[GGA-PBEsol] CoFePt2 (space group Pmmm, orthorhombic): cell parameter a = 2.674 Å, unit-cell parameter b = 3.685 Å, c = 5.356 Å, D_calc = 15.89 g/cm³, average nearest-neighbour interatomic distance = 2.638 Å, minimum interatomic distance = 2.634 Å
[r²SCAN] hexagonal lithium peroxide, Be-for-Li substitution (site 2 of 2), 1 out of 16: cell parameter a = 3.096 Å, c = 7.853 Å, avg. dopant–NN distance (6 neighbors) = 1.891 Å, volume change per atom = 1.689 %
[r²SCAN] CaAg6Ga4 (space group P-6m2), Sn substituting for Ga (9-fold site), 1 in 12: cell parameter a = 7.458 Å, c = 4.347 Å, avg. dopant–NN distance (9 neighbors) = 2.835 Å, volume change per atom = 1.851 %
[r²SCAN] Ag2Cr2NiSe6 (space group C2/m, monoclinic): cell parameter a = 6.271 Å, unit-cell parameter b = 10.82 Å, c = 6.913 Å